Calculations on a bilayer of α-In2Se3-type In2S3 (fourfold side up) on α-In2Se3-type In2S3 (fourfold side down) midway between AbBcA BaCcB and AbBcA CbAaC stacking (biaxial strain ε = +2%, site order: bottom to top, uppercase = anion) with optB86b-vdW (remark: not checked against measurements) yield an energy relative to AbBcA BaCcB stacking of 26.21 meV per unit cell and an interlayer spacing between the facing atomic planes of 2.998 Å.